DFT results

r2SCAN gives a (001) slab of La$_6$CrGe$_2$S$_{14}$ in P1 (top layer S, then S and La, from the bulk band edges) an ionization potential of 4.61 eV. r2SCAN gives a (100) slab of Ba$_3$Au$_4$Ga$_4$ in Immm (top layer Ba$_3$Au$_4$Ga$_4$, then Ba$_3$Au$_4$Ga$_4$) a tensile surface stress averaged over directions of 0.6 N/m. r2SCAN gives diffusion of Ge-site In via Ge vacancies in germanium(IV) oxide in P4$_2$/mnm (rutile, q=-5) (remark: The guest and the vacancy have formal charges of one sign, so they may repel, and be kept together only by the definition) a migration barrier (along [1 -1 0]) of 2.78 eV, a top of the highest hop in which the guest moves of 2.06 eV, a upper bound on the migration barrier (within the (1 1 0) plane) of 2.98 eV and a upper bound on the migration barrier (in all three dimensions) of 3.28 eV. r²SCAN+rVV10 with HSE06 band edges predicts that an As self-interstitial (As$_\text{i}$) in SbAs$_3$Se$_6$ in P2$_1$/m (under the most favorable growth conditions for the defect) (remark: further charges may be stable) has a formation energy with Fermi level at valence band top (charge +3) of -0.44 eV, a formation energy with Fermi level at valence band top (charge +2) of 0.25 eV, a formation energy with Fermi level at valence band top (charge +1) of 1.05 eV and a formation energy with Fermi level at valence band top (charge 0) of 1.99 eV. r²SCAN with HSE06 band edges predicts that a W atom occupying a Ta lattice site (WTa) in Bi$_4$Ta$_2$O$_{11}$ in P-1 (Wyck. 2i, x/a = 0.41, y/b = 0.2, z/c = 0.69) (remark: further charges may be stable) has a unpaired electrons (charge +1) of 0.00, a unpaired electrons (charge 0) of 1 and a unpaired electrons (charge -1) of 2. r²SCAN+U predicts that a (110) slab of thortveitite-type manganese(II) pyrovanadate (top layer O, then O and Mn) has a surface energy of 0.58 J/m². r²SCAN with HSE06 band edges predicts that Mg on Na's site in Na2PtSe2 in Cmc21 (site 4a at 0 0.06 0, in the growth that favours it most) has a formation energy with Fermi level at valence band top (charge +1) of -0.03 eV and a formation energy with Fermi level at valence band top (charge -1) of 3.12 eV. r²SCAN+U predicts that a (11-1) slab of AgNi(CO$_3$)$_2$ in C2/c (top layer 2 O, then C) has a filled surface states above valence top of 0.10 eV and a tensile surface stress averaged over directions of 1.1 N/m. r²SCAN+rVV10 with HSE06 band edges gives a Sb self-interstitial (Sb$_\text{i}$) in CuSbS$_3$ in R-3 (under the most favorable growth conditions for the defect) (remark: further charges may be stable) a formation energy with Fermi level in mid gap of 0.80 eV. r2SCAN predicts that the B-B pair (BSi–BSi) in beta-trisilicon tetranitride in P6$_3$/m (remark: the host may rearrange around B_Si–B_Si(0)) has a binding energy (positive if they attract) (B_Si(0) + B_Si(0) → B_Si–B_Si(0)) of 0.68 eV. r²SCAN+rVV10 with HSE06 band edges gives interstitial O in ZnAs2O4 in P21/c (remark: further charges may be stable) a transition level above valence band (0/-2) of 3.45 eV and a transition level below conduction band (0/-2) of 1.40 eV. r2SCAN predicts that Li2TaNbO6 in P4mm has an energy of formation of -2.78 eV per atom. HSE06 predicts that a (001) slab of Ca$_2$BN$_2$F in Pnma (top layer Ca, then N, from the bulk band edges) has an electron affinity of 1.46 eV. r²SCAN+rVV10 with HSE06 band edges gives CsSbH2Cl8 in P-1 (remark: only lower bounds) a n type limit below conduction band of 0.30 eV. r²SCAN+rVV10 with HSE06 band edges predicts that Cr on Zn's site in CdZnSe2 in P3m1 has an emission width at 300 K (electron capture at charge +1) of 0.29 eV. HSE06 gives the vacancy-Zn pair (VAl–ZnAl) in alpha-aluminum(III) oxide in R-3c (remark: Zn_Al–v_Al(0) can rearrange into a lower defect; Zn_Al–v_Al can rearrange into a lower defect; another spin is within 0.1 eV) a net spin moment (charge 0) of 4 μB. r2SCAN predicts that a single tantalum impurity atom in Zr$_2$Ga$_3$ in Fdd2 (remark: it replaces Zr) has a heat of solution at saturation of 0.38 eV and a change of volume of -6.6 Å³ per solute atom. r²SCAN+U gives a (10-11) slab of BaMgNiF$_6$ in P-31c (top layer F, then Ni and F, from the bulk band edges) an electron affinity of 2.02 eV. r2SCAN gives a neutral Ir monovacancy (VIr) in Fe$_7$Ir in P4/mmm (under iridium-rich conditions) a unrelaxed formation energy of 3.52 eV and a change of net moment of -0.5 μB. r²SCAN+rVV10 predicts that NiSe$_2$I in C2/m has a volume of 26.3 Å³ per atom. r²SCAN with HSE06 band edges gives Ce on Na's site in antifluorite Na2S in Fm-3m (remark: further charges may be stable) an emission width at 300 K (hole capture at charge +1) of 0.35 eV. r²SCAN+rVV10 with HSE06 band edges gives an O atom occupying a S lattice site (OS) in r-boron monosulfide a unpaired electrons (charge 0) of 0.00 and a unpaired electrons (charge -1) of 1. r2SCAN predicts that a (100) slab of calcium pyroniobate in P2$_1$ (top layer half a plane of O, then Nb) has an outer atoms move out from slab middle (O) of 0.20 Å. r²SCAN+rVV10 predicts that a (0001) slab of InGeSe in R-3m (top layer Se, then In, from the bulk band edges) has an ionization potential of 5.23 eV. r²SCAN with HSE06 band edges gives a Hg monovacancy (VHg) in Hg$_2$ZnS$_3$ in Cmc2$_1$ (under the most favorable growth conditions for the defect) (remark: further charges may be stable) a formation energy with Fermi level in mid gap of 1.74 eV. HSE06 gives the (150) surface of Bi2OS2 in Cmc21 (ending in half a plane of O2S2 over Bi, from the bulk band edges) an ionization potential of 5.52 eV. r²SCAN with HSE06 band edges predicts that a Ba monovacancy (VBa) in BaAl$_2$(P$_2$O$_7$)$_2$ in P-1 has a zero phonon line (electron capture at charge -1) of 5.15 eV, a relaxation energy (electron capture at charge -1) of 1.54 eV, a mean phonon energy (electron capture at charge -1) of 80 meV, a lower bound on the Huang Rhys factor (electron capture at charge -1) of 19.2, a classical barrier to nonradiative capture (electron capture at charge -1) of 2.11 eV and an emission peak if radiative (electron capture at charge -1) of 3.61 eV. HSE06 predicts that the H-vacancy pair (H$_\text{i}$–V$_\text{Si}$) in zinc-blende SiGe (atomically ordered alloy) has a transition level above valence band (-2/-3) of 1.08 eV and a transition level below conduction band (-2/-3) of 0.01 eV. HSE06 gives an Al monovacancy (VAl) in beta-Ca$_3$Al$_2$N$_4$ a transition level above valence band (+3/+2) of 0.70 eV, a transition level below conduction band (+3/+2) of 3.04 eV, a transition level above valence band (0/-2) of 1.12 eV, a transition level below conduction band (0/-2) of 2.62 eV, a transition level above valence band (-2/-3) of 1.33 eV and a transition level below conduction band (-2/-3) of 2.42 eV. r2SCAN gives the (010) surface of Eu(BH4)2 in Pbcn (ending in 2 H over Eu) an outer atoms move out from slab middle (H) of 0.27 Å. r2SCAN predicts that a (001) slab of Cu$_3$POSe$_3$ in Cm (top layer half a plane of Cu, then 2 Se and, on the other side, top layer half a plane of Cu, then Se) has a mean surface energy of 0.22 J/m² and a mean tensile surface stress averaged over directions of -0.1 N/m. r²SCAN with HSE06 band edges gives interstitial Bi in BiScO4 in Cmmm (in equilibrium with the phases into which the crystal would decompose) a formation energy with Fermi level at valence band top (charge +4) of -1.45 eV, a formation energy with Fermi level at valence band top (charge +3) of -0.58 eV, a formation energy with Fermi level at valence band top (charge +2) of 1.05 eV, a formation energy with Fermi level at valence band top (charge +1) of 2.75 eV, a formation energy with Fermi level at valence band top (charge 0) of 4.49 eV and a formation energy with Fermi level at valence band top (charge -1) of 7.01 eV.